{"formula": "orthorhombic TiNb5Ge2", "sg": "Amm2", "xc": "r2SCAN", "mean bond length at the Nb site for 11-fold coordination [Å]": 2.880}
{"formula": "monoclinic TaNb3Ni4Si4", "sg": "Pm", "xc": "r2SCAN", "mean bond length at the Nb site for 11-fold coordination [Å]": 2.748, "mean bond length at the Ta site for 11-fold coordination [Å]": 2.742}